ZnGd3O in R-3m; r²SCAN; elastic constant C33 131.9 GPa; elastic constant C44 53.91 GPa; highest zone-centre vibration of the computed cell 398.6 cm⁻¹; largest spin moment on one atom 7.096 μB; Poisson's ratio (Hill average) 0.254; longitudinal speed of sound in a polycrystal 4.101 km/s